Simulation summary

Task: estimate the r2SCAN+rVV10 result for the band of the rock of CH3 bonded to Si (mixed with the antisymmetric Si-C stretch of CH3 bonded to Si; the 2nd highest in wavenumber of 3 such; 2 modes per cell) at the reacting site after the step O-H* + SiMe3(NMe2) → O-SiMe3* + HNMe2 on hydroxylated α-cristobalite SiO2(101) (single silanols, 4.9 OH/nm²) (A_cell = 1.6 nm²) (remark: such values missed their lab check in r2SCAN+rVV10; the product may have lower forms).
Answer: ω_harm (intensity-weighted mean) 768 cm⁻¹ and harmonic frequency with H replaced by D 629 cm⁻¹